First-principles data

When C2N2Te (Cmce, #64) is calculated with r2SCAN+D3(BJ), the orientationally averaged effective hole mass (harmonic average) is 1.188 mₑ.

When Al4CoNi2W (P4/mmm, #123) is calculated with r2SCAN+SOC, the density of electronic states g(E) within roughly 0.2 eV on either side of the Fermi level is 0.372 states/eV per atom, the largest atomic spin magnetic moment is 1.328 μB and the largest single-atom μ_orb (magnitude) is 0.074 μB.

We ran HSE06 hybrid DFT on Cl2SSnZn (Cmcm, #63) (+1.6% uniaxial strain along [001], other dimensions held) and found that its calculated lowest direct bandgap is 3.398 eV.

When C3La4Se3Y2 (C2/m, #12) is calculated with r2SCAN meta-GGA, the unit cell dimension a is 6.841 angstrom, the lattice constant b is 11.89 angstrom, the lattice constant c is 7.269 angstrom, the density is 5.963 g cm⁻³, the mean nearest-neighbor separation is 2.726 angstrom and the β angle of the conventional unit cell is 108.6 °.

When Cs2IN3 (P4/mbm, #127) is calculated with r2SCAN meta-GGA (remark: doubtful), the orientationally averaged effective hole mass (harmonic average) is 4.438 mₑ.

We ran DFT (PBEsol) on Ag3In3Ni4 (P2/m, #10) and found that its K0 is 117 GPa.

We ran HSE06 hybrid DFT on Rh4LiGaGe2 (P4/mmm) (remark: doubtful: it includes the strain energy of another functional's geometry) and found that its ΔHf is -0.81 eV atom⁻¹.

We ran TPSS on IrNi3Si4Zr2 (P-4m2, #115) (+0.5% biaxial strain in the (001) plane) and found that its density of electronic states g(E) within roughly 0.2 eV on either side of the Fermi level is 0.396 states/eV per atom.

We ran HSEsol on AgBaZn6 (P4/mmm, #123) and found that its calculated energy gap is 0.00 eV.

When As4BeMgSi2 (I-4, #82) is calculated with MACE-MPA-0 (machine-learned potential) (remark: without LO-TO splitting), the highest-frequency Γ mode without LO–TO splitting is 456 1/cm.

When Bi2GaIn (P-4m2, #115) is calculated with SevenNet-l3i5 (machine-learned potential), the K0 is 38 GPa.

When GeMg2SiSr2 (Pmma, #51) is calculated with DFT (PBEsol), the density of electronic states g(E) within roughly 0.4 eV on either side of the Fermi level is 0.167 states/eV per atom and the energy relative to the P4mm ordering is -0.044 meV/atom.

We ran rev-vdW-DF2 on NbSn2Te6 (C2/m, #12) and found that its calculated energy gap is 0.00 eV.

We ran r2SCAN meta-GGA on Mo2Co3Si (P63/mmc) and found that its V/N is 11.8 Å³/atom.

When SrNbSb2 (R-3m) is calculated with HSE06 hybrid DFT, the density of electronic states g(E) within roughly 0.2 eV on either side of the Fermi level is 0.518 states/eV per atom.

When Hg6S4SeTe (Cm, #8) is calculated with PET-OMat-S (machine-learned potential), the polycrystalline shear modulus in the Voigt-Reuss-Hill approximation is 14.37 GPa, the VRH Young's modulus is 38.83 GPa, the ν (Hill average) is 0.351, the polycrystalline longitudinal elastic wave velocity vl is 2.927 km s⁻¹, the polycrystalline transverse sound velocity is 1.404 km s⁻¹ and the Debye temperature from elastic constants is 152.6 K.